## NiCr3O6 (R3)
r²SCAN+U results
n(Ni 3d) per atom summed over filled states: 8.2
centroid of the occupied Ni 3d PDOS (E_VBM = 0): -3.13 eV
n(Cr 3d) per atom summed over filled states: 4.0
centroid of the occupied Cr 3d PDOS (E_VBM = 0): -2.65 eV
n(O 2p) per atom summed over filled states: 5.0
centroid of the occupied O 2p PDOS (E_VBM = 0): -3.78 eV

## Ca2PtBi (P4/mmm)
r²SCAN+rVV10 results
n(Pt 5d) per atom summed over filled states: 9.5
platinum 5d band centre (filled states only, Fermi level at zero): -2.87 eV
n(Bi 6s) per atom summed over filled states: 1.9
bismuth 6s band centre (filled states only, Fermi level at zero): -10.99 eV
n(Bi 6p) per atom summed over filled states: 4.1
bismuth 6p band centre (filled states only, Fermi level at zero): -2.57 eV

## Ca-La-Zn-Al compound CaLaZnAl (F-43m)
r2SCAN results
n(La 5d) per atom summed over filled states: 2.7
lanthanum 5d band centre (filled states only, Fermi level at zero): -1.86 eV
n(La 4f) per atom summed over filled states: 0.2
lanthanum 4f band centre (filled states only, Fermi level at zero): -0.85 eV
n(Zn 3d) per atom summed over filled states: 10
zinc 3d band centre (filled states only, Fermi level at zero): -7.28 eV

## hafnium iridium nitride (Hf3IrN) (Cmcm)
r2SCAN results
n(Hf 5d) per atom summed over filled states: 2.8
hafnium 5d band centre (filled states only, Fermi level at zero): -2.77 eV
n(Ir 5d) per atom summed over filled states: 7.9
iridium 5d band centre (filled states only, Fermi level at zero): -3.44 eV
n(N 2p) per atom summed over filled states: 4.1
nitrogen 2p band centre (filled states only, Fermi level at zero): -5.22 eV

## Sc-Mg-Zr compound Sc6MgZr3 (P2_1/m)
r2SCAN results
n(Sc 3d) per atom summed over filled states: 1.8
scandium 3d band centre (filled states only, Fermi level at zero): -0.87 eV
n(Zr 4d) per atom summed over filled states: 3.3
zirconium 4d band centre (filled states only, Fermi level at zero): -1.07 eV

## potassium chromium vanadium bromide (KCrVBr6) (P-31c)
r²SCAN+U+rVV10 results
n(Br 4p) per atom summed over filled states: 5.5
centroid of the occupied Br 4p PDOS (E_VBM = 0): -2.97 eV

## Sc-Mn-Fe compound Sc2Mn2Fe15 (R-3m)
r2SCAN results
n(Sc 3d) per atom summed over filled states: 1.9
scandium 3d band centre (filled states only, Fermi level at zero): -1.73 eV
n(Mn 3d) per atom summed over filled states: 5.7
manganese 3d band centre (filled states only, Fermi level at zero): -2.25 eV
n(Fe 3d) per atom summed over filled states: 6.8
iron 3d band centre (filled states only, Fermi level at zero): -2.35 eV

## iron titanium oxide (Fe7Ti5O18) (P1)
r²SCAN+U results
n(Fe 3d) per atom summed over filled states: 6.0
centroid of the occupied Fe 3d PDOS (E_VBM = 0): -4.48 eV
n(Ti 3d) per atom summed over filled states: 1.9
centroid of the occupied Ti 3d PDOS (E_VBM = 0): -4.86 eV
n(O 2p) per atom summed over filled states: 5.1
centroid of the occupied O 2p PDOS (E_VBM = 0): -4.31 eV